First-principles data

compound & case & theory & surface energy γ [J/m2] \\
\hline
3R-CaSi2 & (0001)-oriented surface, terminated by a half layer of Ca, with Si beneath & r²SCAN & 1.21 \\